First-principles data

At the PBE level, hexagonal nickel antimonide (biaxial ε_∥ = -1.5%, (0001) plane) shows a N(E) within ~0.2 eV of E_F of 0.518 states/eV per atom, a mean Fermi speed of 6.664 10⁵ m/s, a strain energy per atom of 4.798 meV per atom and an average of the two in-plane principal stresses (tension taken as positive) of -3.166 GPa.

According to revPBE+D3(BJ), cubic BiTl (#221) (at 1.5 GPa) has a N(E) within ~0.2 eV of E_F of 0.539 states/eV per atom and a mean Fermi speed of 11.79 10⁵ m/s.

At the r²SCAN level, tetragonal NbTiN₂ (#123) shows a N(E) within ~0.2 eV of E_F of 0.457 states/eV per atom and a mean Fermi speed of 7.979 10⁵ m/s.

At the LDA level, GaAlNP (Pmm2) (remark: doubtful) shows a N(E) within ~0.2 eV of E_F of 0.041 states/eV per atom.

According to PBE, orthorhombic SnVS₄ (#65) (at 2 GPa) has a N(E) within ~0.2 eV of E_F of 0.340 states/eV per atom, a spin polarization near E_F of 67.77 % and a largest local spin magnetic moment μ_spin of 1.060 Bohr magnetons.

At the rSCAN level, AlCu (R-3m) (+2.4% uniaxial strain along [0001]) shows a N(E) within ~0.2 eV of E_F of 0.287 states/eV per atom and a mean Fermi speed of 9.578 10⁵ m/s.

At the r²SCAN level, cubic Ir₂La (#227) (remark: doubtful) shows a N(E) within ~0.2 eV of E_F of 0.516 states/eV per atom.

According to r²SCAN, cubic SnAg₂Li (#225) (using the LiPd₂Sn cell parameters) has a N(E) within ~0.2 eV of E_F of 0.199 states/eV per atom and a mean Fermi speed of 13.57 10⁵ m/s.

According to PBE+D3(BJ), orthorhombic Ru₂Cl₅Br (#38) (biaxial ε_∥ = -3%, (001) plane) has a N(E) within ~0.2 eV of E_F of 0.645 states/eV per atom and an average of the two in-plane principal stresses (tension taken as positive) of -2.599 GPa.

At the PBEsol level, hexagonal Bi₃Ni₄Sb (#187) (under uniaxial strain of +3% in the [11̄00] direction, other dimensions fixed) shows a N(E) within ~0.2 eV of E_F of 0.663 states/eV per atom, a strain energy per atom of 7.486 meV per atom and a uniaxial stress (+ tensile, − compressive) of 4.395 GPa.

At the PBEsol level, orthorhombic Ge₂SiC (#25) (at 6 GPa) shows a N(E) within ~0.2 eV of E_F of 0.141 states/eV per atom.

According to PBE, an atomically thin sheet of ReMoS₄ (biaxial in-plane strain ε = +2.4%) has a N(E) within ~0.2 eV of E_F of 0.543 states/eV per atom, a strain energy per atom of 7.050 meV per atom and a mean in-plane 2D stress (positive = tensile) of 1.367 N/m.

According to WC, Janus MoSSe (using the GeSSe cell parameters) (remark: doubtful) has a N(E) within ~0.2 eV of E_F of 0.417 states/eV per atom.

At the PBEsol level, trigonal VTa₂C₃ (#164) shows a N(E) within ~0.2 eV of E_F of 0.405 states/eV per atom.

At the r²SCAN level, SnGe2Si5 (P3m1) (at 6 GPa) shows a N(E) within ~0.2 eV of E_F of 0.108 states/eV per atom.

At the r²SCAN level, trigonal ScGe₂GaTe₅ (#156) (using the ScGe₂SbTe₅ cell parameters) shows a N(E) within ~0.2 eV of E_F of 0.330 states/eV per atom.

At the TPSS level, trigonal ZnCoO₂ (#156) (remark: not the ground state; doubtful) shows a N(E) within ~0.2 eV of E_F of 0.026 states/eV per atom and a spin polarization near E_F of -10.90 %.

According to LDA, rhombohedral BiCuO₂ (#166) (remark: doubtful) has a N(E) within ~0.2 eV of E_F of 0.131 states/eV per atom.

At the PBEsol level, hexagonal PbTi₃ (#194) (using the Ti₃Al cell parameters) shows a N(E) within ~0.2 eV of E_F of 0.977 states/eV per atom.

At the r²SCAN level, tetragonal BFN (#123) (remark: not the ground state) shows a N(E) within ~0.2 eV of E_F of 0.148 states/eV per atom, a spin polarization near E_F of -55.31 % and a largest local spin magnetic moment μ_spin of 4.000 Bohr magnetons.

At the PBE level, orthorhombic Nb₂GeS (#44) (remark: doubtful) shows a N(E) within ~0.2 eV of E_F of 0.196 states/eV per atom.

According to rSCAN, orthorhombic Pd₂GeSi (#26) (+1.8% shear, axes [001] and [100]) has a N(E) within ~0.2 eV of E_F of 0.269 states/eV per atom.

According to revPBE+D3(BJ), cubic BiCsO₃ (#221) (uniaxial strain ∥ [001]: -2.4%) (remark: doubtful) has a N(E) within ~0.2 eV of E_F of 0.559 states/eV per atom.

According to PBE, an atomically thin sheet of hafnium diselenide (using the NbSe₂ cell parameters) has a N(E) within ~0.2 eV of E_F of 0.255 states/eV per atom.

According to PBE, tetragonal NbHfO₄ (#115) has a N(E) within ~0.2 eV of E_F of 0.660 states/eV per atom.

According to LAK, orthorhombic Ni₃FeMn₂ (#47) has a N(E) within ~0.2 eV of E_F of 0.466 states/eV per atom, a spin polarization near E_F of -40.74 % and a largest local spin magnetic moment μ_spin of 3.505 Bohr magnetons.

At the revPBE level, PdAgSn8 (C222) shows a N(E) within ~0.2 eV of E_F of 0.462 states/eV per atom.

At the PW91 level, CsCl-type lithium auride (#221) shows a N(E) within ~0.2 eV of E_F of 0.238 states/eV per atom.

At the LDA level, monoclinic Sn₂AuCu₃Ag₂ (#6) (biaxial ε_∥ = +0.5%, (001) plane) shows a N(E) within ~0.2 eV of E_F of 0.270 states/eV per atom, a strain energy per atom of 0.375 meV per atom and an average of the two in-plane principal stresses (tension taken as positive) of 0.758 GPa.

According to WC, hexagonal vanadium monoselenide (#194) (using the VS cell parameters) has a N(E) within ~0.2 eV of E_F of 0.699 states/eV per atom and a mean Fermi speed of 3.649 10⁵ m/s.

At the rev-vdW-DF2 level, tetragonal HgSiSb₂ (#123) shows a N(E) within ~0.2 eV of E_F of 0.417 states/eV per atom and a mean Fermi speed of 9.360 10⁵ m/s.

According to PBEsol+SOC, Hf4Al2CN (P-3m1) (+1.5% biaxial strain in the (0001) plane) has a N(E) within ~0.2 eV of E_F of 0.347 states/eV per atom.